First-principles data

Formula, Space group, Case, Functional, Remark, Result, experiment
RbNaAgSb, P21/m, "neutral Ag-on-Sb antisite, 32-atom cell", PBEsol+D3, doubtful, net spin moment of the cell 0.189 μB; largest spin moment on one atom 0.025 μB, -
In6AlP3As4, Cm, "neutral In vacancy (site 4 of 6), 42-atom cell, from the pure elements", MACE-MPA-0 (machine-learned potential), -, formation energy 1.66 eV, -
AlPd, -, "(110)-oriented film, ~10 Å thick, outermost Al replaced by In", rMS-RPBEl, -, work function 4.29 eV, -
GST124 (GeSb2Te4), -, "neutral germanium vacancy in a sheet, pure-element reservoirs, 28-atom supercell", r²SCAN, -, formation energy 1.21 eV, -
NpAsTe, P4/nmm, -, GGA-PBEsol, -, density of states within about 0.2 eV of the Fermi level 2.632 states/eV per atom; spin polarisation near the Fermi level 92.60 %; largest spin moment on one atom 3.385 μB, -
(110) WNb surface, Amm2, 8.3 Å thick film, r2SCAN+SOC, -, calculated band gap 0.00 eV, -
Rb3TaS2Se2, Fmm2, "As substituting for S, 25% As", GGA-PBEsol, -, net spin moment of the cell 1 μB; largest spin moment on one atom 0.330 μB, -
MgCu9Sn2, C2/m, "neutral Cu-on-Sn antisite, 36-atom cell, from the pure elements", r²SCAN, -, formation energy 0.31 eV, -
Nb2Ag2SeS5, Cm, -, GGA-PBEsol, -, density of states within about 0.4 eV of the Fermi level 0.139 states/eV per atom; energy of mixing from AgNbSe3 and AgNbS3 in the Cmcm structure -0.112 meV/atom, -
Hg4ZnSe2Te3, Cm, -, MACE-MPA-0 (machine-learned potential), -, volume 32.9 Å³/atom, -
hexagonal GaYO3, P63cm, "carbon dopant on a gallium site, on 1 of 6 sublattice sites", HSE, doubtful: it includes the strain energy of another functional's geometry, substitution energy 5.67 eV, -
barium disilicide (BaSi2), Pnma, "molybdenum dopant on a silicon site (site 1 of 3), on 1 of 16 sublattice sites", GGA-PBEsol, -, mean distance from the doped site to its 3 nearest neighbours 2.516 Å; change in volume per atom -3.604 %, -
Ru2O5, C2/m, -, MACE-MPA-0 (machine-learned potential), -, volume 13.4 Å³/atom, -
GdPd2In, Fm-3m, "(110) surface, 7.1 Å film", r²SCAN, -, density of states within about 0.2 eV of the Fermi level 0.566 states/eV per atom; spin polarisation near the Fermi level -7.24 %; largest spin moment on one atom 6.871 μB, -
Au2BaP4, Fddd, "tin dopant on a phosphorus site, on 1 of 16 sublattice sites", GGA-PBEsol, doubtful: it relaxed to a cell whose proportions differ from the given one's by over 8%, substitution energy 1.04 eV, -
SrMn2F6, C2/m, "(010) surface, 8.1 Å film", GGA-PBEsol, not the ground state, magnetic moment 1.11 μB/atom, -
GaCrInF6, C2, "neutral gallium self-interstitial, cell size N_atoms = 27", DD-RSH-CAM, -, calculated widest gap near the Fermi level 4.254 eV; calculated gap between filled and empty levels 4.254 eV; net spin moment of the cell 11 μB; largest spin moment on one atom 3.374 μB, -
Zn4SSeTe2, R3m, "neutral sulfur-on-tellurium antisite (site 1 of 2), pure-element reservoirs, 32-atom supercell", r²SCAN, -, formation energy -0.79 eV, -
Ga2LaSr, P21/m, -, r2SCAN+SOC, -, density of states within about 0.2 eV of the Fermi level 0.579 states/eV per atom, -
α-cadmium diphosphide, -, "boron dopant on a phosphorus site (site 2 of 2), on 1 of 16 sublattice sites", HSE, -, calculated widest gap near the Fermi level 1.029 eV; calculated gap between filled and empty levels 1.029 eV, undoped CdP2 (phase not stated): band gap 2.02 eV
AgAu5, P4/mmm, "copper dopant on a silver site, on 1 of 4 sublattice sites", GGA-PBEsol, -, substitution energy 0.21 eV, -
(110) IrMnHf2 surface, P4/mmm, 11.2 Å thick film, BEEF-vdW, -, density of states within about 0.2 eV of the Fermi level 0.598 states/eV per atom; spin polarisation near the Fermi level -33.78 %; largest spin moment on one atom 3.050 μB, -
Ni3Rh2, -, "(0001)-oriented film, ~10 Å slab cut parallel to {111} of the cubic parent structure, with Cu occupying the outermost Ni sites", PBEsol+DMFT, -, largest lasting moment of a d shell in the paramagnet 0.309 μB; largest instantaneous moment of a d shell 1.261 μB; mass enhancement of the quasiparticles 1.472, -
TiVAs, P4/nmm, "(100) surface, 7.1 Å film", r²SCAN, -, work function 4.01 eV, -